{"compound": "NaAgAl2O4", "space_group": "P-3m1", "system": "temperature: 300", "method": "Boltzmann equation in PET-MAD, on a structure that the potential relaxed and DFT didn't", "off-diagonal share of the lattice thermal conductivity at 300 K in an MLIP-based BTE calculation [%]": 2.06, "4ph share of the total scattering rate of heat-carrying phonons at 300 K (phonon BTE with an ML potential) [%]": 7.0, "MLIP-BTE mean free path Λ50 at 50% thermal conductivity accumulation at 300 K [nm]": 23.7, "lattice thermal conductivity κa at 300 K (Boltzmann transport, ML potential) [W m⁻¹ K⁻¹]": 30.24, "lattice thermal conductivity κb at 300 K from BTE calculations with an ML potential [W m⁻¹ K⁻¹]": 30.24, "κL along c at 300 K (MLIP-BTE) [W m⁻¹ K⁻¹]": 8.65}